DFT results

1. corundum-type In2O3 (R-3c), Si substituting for In, 1 in 12: DFT (r2SCAN) substitution energy -0.63 eV
2. AlN (F-43m), C substituting for N, 1 in 27: DFT (PBEsol) substitution energy 5.07 eV
3. BP (No. 194), silicon at the phosphorus position, 1 of 18 replaced: DFT (PBEsol) (remark: doubtful: it includes the strain energy of another functional's geometry) substitution energy 1.79 eV
4. rock-salt LiCl (No. 225), lead at the lithium position, 1 of 16 replaced: DFT (LDA) (remark: doubtful: it includes the strain energy of another functional's geometry) substitution energy 5.52 eV